Computed values

1. Nb2TiTa2C5 [#160]: rMS-RPBEl mean atomic volume 11 Å3/atom